Computed values

1. Ta₂C(0001) [P3̄m1] deposited on Cu₂O(111) [Pn3̄m]: r²SCAN+rVV10 shortest interfacial contact distance 2.01 Å, interface dipole 0.691 eV
2. Cu₂SnTe₃(010) [Imm2]/BaO₂(110) [I4/mmm] interface, lattice match 3: r²SCAN+rVV10 with HSE06 band edges (remark: this method failed a lab check: a barrier's change between two metals on one substrate) Schottky barrier Φ_n 2.08 eV, Schottky barrier Φ_p 1.78 eV
3. Re₃Ta/a-HfSiO₄ interface: r²SCAN with HSE06 band edges (remark: a learned potential made the glass; doubtful) Schottky barrier Φ_p 4.50 eV
4. Fd-3m Ca2Nb2O7(110) on Fd-3m Gd2Ti2O7(110): r²SCAN+rVV10 with HSE06 band edges (remark: 4f levels left out) VBO (film relative to the substrate) 1.37 eV, CBO (film relative to the substrate) -0.192 eV
5. D022 NbAl₃: r²SCAN mass density 4.58 g/cm³, energy above the convex hull of competing phases -79 meV/atom, cohesive energy (E_coh) 4.78 eV per atom, density of states at the Fermi level 0.13 per eV per atom [measured: NbAl3 (DO22, I4/mmm): density 4.5 g/cm³ (approximate)]
6. Fm-3m NbN(100) on P4/nmm TaMoN(001): r²SCAN+rVV10 interfacial work of separation 3.37 J/m^2, shortest interfacial contact distance 2.25 Å, contact potential difference V_CPD 0.507 eV
7. Hf₅Ge₃(101̄0) [P6₃/mcm] deposited on BeTe(110) [F4̄3m]: r²SCAN+rVV10 shortest interfacial contact distance 2.41 Å, interface dipole -0.255 eV
8. TiAl₃(112) [I4/mmm] deposited on CuBS₂(101) [I4̄2d]: r²SCAN+rVV10 shortest interfacial contact distance 2.35 Å, interface dipole -0.112 eV
9. ZnSe/HgₓMg₁₋ₓS (x = 0.3125) grown on GaAs(001): HSE06 with spin–orbit coupling CBO (second layer relative to the first layer) -0.477 eV, VBO (first layer relative to the second layer) 0.753 eV, computed band gap of the first layer 2.32 eV, computed band gap of the second layer 2.59 eV
10. β-In0.25Ga1.75O3/β-Al0.25In0.25Ga1.5O3 on β-Al0.25In0.25Ga1.5O3(−201): a dielectric-dependent hybrid with spin–orbit coupling (remark: this method failed a lab check: barrier for holes) VBO (first layer relative to the second layer) 0.000496 eV
11. CsS(010) [Immm]/Y₂GeO₅(201̄) [C2/c] heterointerface: r²SCAN+rVV10 with HSE06 band edges VBO (film relative to the substrate) 3.09 eV, CBO (film relative to the substrate) -0.0651 eV
12. Ba₄As₂O(001) [I4/mmm] deposited on SiO₂(100) [I4̄2d], lattice match 2: r²SCAN+rVV10 shortest interfacial contact distance 2.30 Å
13. SrBi₂Ta₂O₉(110) [Cmc2₁]/Al₅C₃N(0001) [P6₃/mmc] heterointerface: r²SCAN+rVV10 with HSE06 band edges VBO (film relative to the substrate) -2.42 eV, CBO (film relative to the substrate) -0.985 eV
14. vertical ZnPS₃/MoS₂ heterostructure of monolayers: r²SCAN+rVV10 with HSE06 band edges (remark: this method failed a lab check: barrier for holes) VBO (bottom layer relative to the top layer) 0.560 eV
15. I4/mcm Zr2Si(211) on P63mc CdSe(10-10): r²SCAN+rVV10 with HSE06 band edges (remark: this method failed a lab check: a barrier's change between two metals on one substrate) Schottky barrier Φ_n -0.307 eV, Schottky barrier Φ_p 1.76 eV
16. Sr₃PdBi₂ [Pnma]: r²SCAN G 21 GPa, Young's modulus 52 GPa
17. Ge(100) [Fd3̄m] deposited on MgB₄(101) [Pnma]: r²SCAN+rVV10 shortest interfacial contact distance 2.04 Å
18. MoP(0001) [P6̄m2] deposited on Li₂O(111) [Fm3̄m]: r²SCAN+rVV10 shortest interfacial contact distance 2.40 Å, interface dipole 3.66 eV
19. Ba₃W₂O₉(011̄2) [R3̄c]/Cs₂PbCl₆(110) [Fm3̄m] heterointerface: r²SCAN+rVV10 with HSE06 band edges VBO (film relative to the substrate) 1.28 eV, CBO (film relative to the substrate) 3.78 eV
20. Ag(111) [Fm3̄m]/Cu₃PSe₄(010) [Pmn2₁] interface: r²SCAN+rVV10 with HSE06 band edges (remark: this method failed a lab check: a barrier's change between two metals on one substrate) Schottky barrier Φ_n 0.334 eV, Schottky barrier Φ_p 0.738 eV
21. BaCu₂S₂(100) [Pnma]/MgS(100) [Fm3̄m] heterointerface: r²SCAN+rVV10 with HSE06 band edges VBO (film relative to the substrate) 1.44 eV, CBO (film relative to the substrate) -0.361 eV
22. TiN(001)/HfO₂(001) (tetragonal zirconia type) interface: r²SCAN+rVV10 (remark: this method failed a lab check: a work of adhesion's change between two substrates) interfacial work of separation 0.880 J/m^2, work of adhesion (lesser of the work of separation and twice the metal surface energy) 0.881 J/m^2, contact angle 120 °
23. Fd-3m YIr2(100) on Fm-3m CdO(100): r²SCAN+rVV10 (remark: this method failed a lab check: work of separation) interfacial work of separation 2.11 J/m^2
24. IrSi on Si(111): r²SCAN areal energy density of the interface 0.864 J/m^2